compound, space group, method, calculated min. direct gap (incl. SOC) [eV]
Tl2ZnBr3Cl, P21/m, r2SCAN+rVV10, 3.33
Bi2(AsO5)(OH), Cm, DFT-r2SCAN, 3.00
K2AuSb, Cmcm, r2SCAN+rVV10, 1.19
CaH4I2O10·4H2O, C2/c, r2SCAN+rVV10, 3.14
C12H32Au2Cl8N2O6, P-1, r2SCAN+rVV10, 1.53
ordered In0.25Ga0.75Te, P63mc, r2SCAN+rVV10, 0.78
Na2Li3TlI6, C2/m, r2SCAN+rVV10, 3.35
RhSbSe, P213, DFT-r2SCAN, 1.19
Tl5GaCl8, F-43m, r2SCAN+rVV10, 3.63
RbK2NaI4, P2/m, r2SCAN+rVV10, 4.01
RbCaHgCl5, C2/c, r2SCAN+rVV10, 3.42
Cs2PaOI5, I4mm, r2SCAN+rVV10, 1.95
V2WO8, Cm, DFT-r2SCAN, 1.94
BaBiSe2F, P4/nmm, r2SCAN+rVV10, 0.40
lead bismuth oxyiodide, Cmcm, DFT-r2SCAN, 2.33
BaSn3I8, R-3m, r2SCAN+rVV10, 2.19
TlAcNb2O7, P4/mmm, DFT-r2SCAN, 2.18
NaMgHgSb, F-43m, DFT-r2SCAN, 0.49
Sr2PbCl6, P42/mnm, r2SCAN+rVV10, 4.05
HfSnO4, I41/a, DFT-r2SCAN, 3.83
KBa2BiO5, Immm, DFT-r2SCAN, 2.06
MgAl2TeO6, C2/c, DFT-r2SCAN, 3.73
AgSbSiO5, Pnna, DFT-r2SCAN, 2.26
Sr2AuO2F, R-3m, DFT-r2SCAN, 2.82
Cs3Sn2I5Cl2, I4/mmm, r2SCAN+rVV10, 0.61
cesium tin iodide, P4/mbm, r2SCAN+rVV10, 0.25
AgSbSe, Pnma, r2SCAN+rVV10, 0.08
InPa(BO3)2, C2/c, DFT-r2SCAN, 1.81
RbTlMgCl6, P312, r2SCAN+rVV10, 2.91
Rb3I2Cl, P-3m1, r2SCAN+rVV10, 4.05
PtAsP, P213, DFT-r2SCAN, 1.45
Ba2ThTiS6, C2/m, r2SCAN+rVV10, 1.07